First-principles data

| formula | case | theory | result |
|---|---|---|---|
| antipolar orthorhombic Pbca HfO2 | +2% biaxial strain relative to the polar phase's (001) plane, lowest-energy orientation for this phase | r²SCAN+rVV10 | average Bader charge of Hf 2.73 e; average Bader charge of O -1.37 e |
| Hf0.5Zr0.5O2 in the tetragonal P42/nmc phase | on a (101) polar-phase template at +1% epitaxial strain, in its own energetically favored orientation, one Hf16Zr16O64 quasirandom configuration | r²SCAN+rVV10 | average Bader charge of Hf 2.74 e; average Bader charge of Zr 2.70 e; average Bader charge of O -1.36 e |